Q: What does r²SCAN+rVV10 give for an isolated Ag atom on suspended single-layer h-BN containing a V_B, strained 4% biaxially in tension (at the site where it adsorbs)?
A: The Bader charge on the Ag atom is 0.80 e, the Ag magnetic moment (Hirshfeld) is 0.51 μ_B, the total magnetic moment is 2 μ_B and the nearest-neighbor Ag–N distance is 2.07 Å.

Q: What does DFT (r2SCAN) give for Ag diffusion by exchange with a vacancy in zirconium(III) nitride (ZrN) [Fm3̄m] (substitutional on the N site, paired with V_N)?
A: The Bader charge of Ag in the lowest-energy configuration is -1.37 e, the Ag magnetic moment in the lowest-energy configuration is 0.0 μ_B, the defect relaxation volume in the ground state is 16.4 Å³, the minimum Ag-Zr distance in the ground state is 2.52 Å and the minimum Ag-N distance in the ground state is 3.26 Å.